DFT results

formula; case; method; remark; unrelaxed trap level (+1 → +2, initial-state geometry) above the valence band top of amorphous InGaZn₄O₇ [eV]; reorganization energy in the final charge state, q = +1 → +2 [eV]; ΔQ = (Σ m_i ΔR_i²)^½ between charge states +2 and +1 [amu^½ Å]
oxygen vacancy (V_O) close to the interface between amorphous HfO₂ and amorphous InGaZn₄O₇; a-InGaZn₄O₇ side, 0.6 Å from interface 1, local coordination 1 Ga + 1 Hf + 1 Zn; HSE; "one site in one model; one charge is only metastable; the glass itself may hold the carrier; a nearby site is lower; a lower state of another sort isn't counted; includes a wider rearrangement of the stack; not converged with the cell's size; a lower structure may be missing; this method missed its lab check; includes rebonding"; 1.54; 1.89; 31.6